Fe2Rh3Be4Si [P4/mmm] / r2SCAN meta-GGA / density ρ: 7.68 g cm⁻³ / formation energy ΔEcp relative to the most competing phases: 154 meV/atom / cohesive energy Ec: 4.99 eV atom⁻¹ / total DOS at the Fermi energy: 0.33 per eV per atom
La2TiO5 [Cmc21] / r2SCAN meta-GGA / bulk elastic modulus: 88 GPa
PSSi3 [C2/m] / HSE06 hybrid DFT / calculated lowest direct bandgap: 1.34 eV
Se6TaV2Zr [P3] / r²SCAN+rVV10 / calculated band gap: 0.0 eV
CsGeH2K4NO4 [C2] / r2SCAN meta-GGA / magnetization M: 0.0 μ_B/atom
Mn7O16Si [Immm] / r²SCAN+U (remark: the magnetic order is undecided) / magnetization M: 0.1 μ_B/atom
Ba2CaMnSe4 [Pnma] / r2SCAN meta-GGA / formation energy: -2.0 eV atom⁻¹
Sb3Sr3V [I-4m2] / r2SCAN meta-GGA (remark: the magnetic order is undecided) / maximum local magnetic moment: 2.39 μB / saturation magnetic polarisation Js: 0.00 T / magnitude of the spin polarisation P at the Fermi energy: 0.00 % / energy change from FM to the most stable non-FM ordering: -1 meV per magnetic atom